Calculated properties

1. Cu (111), bare, tricarbonyl(trimethylenemethane)ruthenium adsorbed on a full inhibitor layer of thiophene (bound by thiophene → C4H3S* + ½ H2; 4.7 per nm²), 1.48 nm² surface unit cell, gas-phase pressure of 10 Pa: transition-state theory on r²SCAN+rVV10 (remark: not checked against measurements; with estimated vibrations) base-10 logarithm of the equilibrium fractional coverage of the intact adsorbate at 250 °C, without reactions -8.7